First-principles data

Task: estimate the DFT (PBEsol) result for La2BiCoTiN3 (space group P4/nmm).
Answer: shear elastic modulus 55 GPa and elastic modulus 141 GPa

Q: What does r2SCAN meta-GGA give for TaRu3 (space group Pm-3m)?
A: The shear elastic modulus is 137 GPa and the elastic modulus is 358 GPa.